VS₂ (vanadium disulfide) (P6₃mc) by r2SCAN+rVV10 (remark: not the ground state; doubtful) → volume per atom 17.3 Å³/atom
SnLiBr₃ (P2₁/m), strained +2.25% in shear between [100] and [010] by r²SCAN → elastic strain energy 0.042 meV per atom, shear component of the stress tensor 0.024 GPa